rhombohedral In4Ga3P3As4 (space group R3m), +3% [0001] uniaxial strain, lateral dimensions fixed
functional: DFT-r2SCAN
mean nearest-neighbor separation: 2.513 angstrom
minimum first-shell distance around As: 2.491 angstrom
longest As–neighbour distance in the first coordination sphere: 2.701 angstrom

monoclinic ordered Ba0.6Sr0.2Ca0.2O (space group Cm)
functional: DFT-r2SCAN
remark: doubtful: two programs disagree under PBEsol
mean nearest-neighbor separation: 2.527 angstrom

B1 YN, under biaxial strain of +1.5% in the (001) plane, other dimensions fixed
functional: DFT-HSE06
mean nearest-neighbor separation: 2.441 angstrom
minimum first-shell distance around Y: 2.441 angstrom
longest Y–neighbour distance in the first coordination sphere: 2.477 angstrom

TiNb2Ta2N5 (space group P3m1), on the lattice of TiNb2Mo2N5
functional: DFT-r2SCAN
mean nearest-neighbor separation: 2.183 angstrom
average Ta-site bond length (6 nearest neighbors): 2.194 angstrom

tetragonal Ag2HgSiSe4 (space group I-42m), [110], [001] shear strain component = +4.5%
functional: DFT-r2SCAN
mean nearest-neighbor separation: 2.426 angstrom
minimum first-shell distance around Se: 2.286 angstrom
longest Se–neighbour distance in the first coordination sphere: 2.733 angstrom

B2 NiAl (space group Pm-3m), [110], [001] shear strain component = +4.5%
functional: DFT-r2SCAN
mean nearest-neighbor separation: 2.427 angstrom
minimum first-shell distance around Ni: 2.427 angstrom
longest Ni–neighbour distance in the first coordination sphere: 2.532 angstrom

AgGaTe2O8 (space group C2/m), on the lattice of AgInTe2O8
functional: DFT-r2SCAN
mean nearest-neighbor separation: 1.875 angstrom
average Ga-site bond length (6 nearest neighbors): 2.007 angstrom

rhombohedral ordered Ga0.75Al0.25As0.75Sb0.25 (space group R3m), [0001], [1-100] shear strain component = +3.6%
functional: DFT-r2SCAN
mean nearest-neighbor separation: 2.472 angstrom
minimum first-shell distance around Sb: 2.558 angstrom
longest Sb–neighbour distance in the first coordination sphere: 2.666 angstrom